1. SnCd$_{3}$Pt$_{2}$ (R3m, #160): PET-MAD-S 1.6 (machine-learned potential) modulus of rigidity (Hill average) 16.62 GPa, VRH Young's modulus 47.09 GPa, single-crystal elastic constant C11 117.2 GPa, single-crystal elastic constant C12 84.50 GPa, single-crystal elastic constant C13 82.26 GPa, single-crystal elastic constant C33 114.7 GPa